At the DFT (r2SCAN) level, a thin film exposing the (100) face of NiCaCN (approximately 9 Å thick, indexed in the ordered unit cell, with Pb on the outermost Ca sites) (remark: doubtful) shows a N(E) within ~0.2 eV of EF of 0.278 states/eV per atom. According to TASK, K substituting for Ra in Ra2ZrSnO6 [Fm-3m] (1 in 8) has a maximum atom-resolved spin moment of 0.043 Bohr magnetons. At the MS-B86bl level, a neutral Ir vacancy (5-fold site) in NpIr2Si2 [Cmme] (30-atom cell) (remark: not the ground state) shows a N(E) within ~0.4 eV of EF of 0.964 states/eV per atom, a spin polarization near EF of 48.35 %, a net magnetic moment of the simulation cell (spin only) of 20.67 Bohr magnetons and a maximum atom-resolved spin moment of 3.443 Bohr magnetons. According to DFT (r2SCAN), RhTiP [No. 189] has a N(E) within ~0.2 eV of EF of 0.480 states/eV per atom. According to DFT-PBEsol, Ga5MnSc6 [No. 71] has an enthalpy of formation of -0.6 eV atom⁻¹. According to hybrid DFT (HSE06), V2SrBa2O8 [No. 166] has a computed band gap of 5.4 eV. At the hybrid DFT (HSE06) level, CuScBaSe3 (010) [No. 11] (6.0 Å thick film) shows a computed min. direct gap of 1.841 eV. At the DFT (r2SCAN) level, Ca2Sr4SSe3Te2 [No. 12] shows an atomic volume of 31 Å³/atom. At the DFT-PBEsol level, neutral H in an interstitial position in cubic indium arsenide [No. 216] (cell size N_atoms = 32) shows a computed energy of the lowest unoccupied state relative to the highest occupied state of 0.000 eV. At the DFT-PBEsol level, MgCs2I4 (100) [No. 139] (11.6 Å thick film) shows an E_vac − E_CBM of 2.6 eV. According to r²SCAN+D3(BJ)-ATM, neutral O in an interstitial position in ZrCs2Se3 [No. 63] (24-atom simulation cell, with respect to the elemental phases) has a formation enthalpy of -1.3 eV. According to hybrid DFT (HSE06), HgCuSI (010) [No. 33] (8.3 Å thick film) has a computed min. direct gap of 2.153 eV. At the SG4 level, Cd substituting for Ga (site 2 of 3) in Ga4ZnIr3Ca2 [No. 115] (substituted fraction x = 1/16) (remark: doubtful: it includes the strain energy of another functional's geometry) shows a substitution energy E_sub of 1.5 eV. At the MACE-MPA-0 (machine-learned potential) level, Na substituting for Ca in Zn4PdCa2Si3 [No. 115] (substituted fraction x = 1/8) shows a substitution energy E_sub of 1.4 eV. According to r²SCAN+rVV10, a neutral Se vacancy (site 1 of 5) in ZrPt3Se5Te3 [P3m1] (36-atom cell) (remark: doubtful: the result may have an error that comes from the set-up or the analysis) has an average outward displacement of the defect's nearest neighbors of 0.067 Å. According to r²SCAN+SOC, Ge substituting for Si in Ru2LaSi2N [No. 139] (Ge doping level: 25%) has a N(E) within ~0.4 eV of EF of 0.355 states/eV per atom. At the DFT (r2SCAN) level, a neutral Fe antisite on the Cu site in Al2CuRh2FeTi2 [No. 115] (32-atom simulation cell, with respect to the elemental phases) shows a formation enthalpy of -0.1 eV. At the PBEsol+DMFT level, Ge substituting for Si (site 1 of 2) in MoSi7C8 [No. 119] (substituted fraction x = 1/14) shows a maximum long-time d-shell magnetic moment in the paramagnetic phase of 1.331 Bohr magnetons and a largest equal-time local magnetic moment of any d shell of 2.077 Bohr magnetons. At the MACE-MPA-0 (machine-learned potential) level, Al2RhFe (110) [No. 123] (6.2 Å thick film) shows a specific surface energy of 1.9 J m⁻². According to EAM (force field), AlAgZr [No. 194] (remark: doubtful: it relaxed to a cell whose proportions differ from the given one's by over 8%) has an incompressibility of 102 GPa. At the SevenNet-0 (machine-learned potential) level, Sc substituting for Y (6-fold site) in Y7RuI12 [R-3] (1 in 14) shows a substitution energy E_sub of 0.5 eV. According to r²SCAN+rVV10, a neutral Ge-site vacancy in Mn6Ge2P [No. 189] (cell size N_atoms = 27) has a N(E) within ~0.4 eV of EF of 0.394 states/eV per atom, a spin polarization near EF of -44.05 %, a net magnetic moment of the simulation cell (spin only) of 56.3 Bohr magnetons and a maximum atom-resolved spin moment of 3.547 Bohr magnetons. According to OFR2, Nb3TaN4O4 [No. 5] has an atomic volume of 13 Å³/atom. At the DFT-PBEsol level, Cu substituting for Hg in HgSe (mercury selenide) [No. 136] (substituted fraction x = 1/16) shows a substitution energy E_sub of 0.6 eV. At the DFT (r2SCAN) level, a neutral Ge-site vacancy in Ni2LaGeN [No. 15] (cell size N_atoms = 30) shows a N(E) within ~0.4 eV of EF of 0.668 states/eV per atom. According to DFT (r2SCAN), Hg2NaKBr6 [No. 148] (remark: doubtful) has an orientationally averaged effective hole mass (harmonic average) of 1.744 m_0. According to GAM, Sn substituting for Si in CuSiO3 [Pmma] (12.5% Sn) (remark: not the ground state) has a net magnetic moment of the simulation cell (spin only) of 8.004 Bohr magnetons and a maximum atom-resolved spin moment of 0.600 Bohr magnetons. According to DFT-PBEsol, CuScBaTe3 (001) [No. 11] (9.2 Å thick film) has an E_vac − E_CBM of 4.0 eV. According to DFT (r2SCAN), the (10-10) surface of YbMgSn [P-62m] (13.0 Å film) has a specific surface energy of 1.0 J m⁻². At the rVV10 level, a sheet of MgAu2F8 [C2/m] (2 layers) shows a valence band maximum below the vacuum level of 8.2 eV. At the DFT (LDA) level, a neutral Co-on-Ag antisite (next to 2 Co and 6 Sn) in CoAg2CuSn4 [P2/m] (32-atom cell, from the pure elements) (remark: doubtful: it includes the strain energy of another functional's geometry) shows a formation enthalpy of 0.5 eV. At the DFT-PBEsol level, Ti3Nb2Al2C3 [R3m] shows a N(E) within ~0.4 eV of EF of 0.346 states/eV per atom.